Simulation summary

crystal & symmetry & system & method & remark & energy to exchange two nearby atoms [eV] \\
\hline
BaCu₂O₂ & I4₁/amd & (Ba_Cu + Cu_Ba) defect complex, charge: 0 & DFT (r2SCAN) & ends as another defect, in which an exchanged atom lies far from the site that it was given & 1.88 \\
In(TeO3)F & P21/c & In and Te on each other's sites, charge: 0 & r²SCAN+rVV10 & - & 1.66 \\
Co2Ge & Pnma & Co and Ge on each other's sites, charge: 0 & DFT (r2SCAN) & - & 1.14 \\
V₂SiO₄ & Pnma & interchange of one Si atom and one V atom, charge: 0 & r²SCAN+U & - & 4.79 \\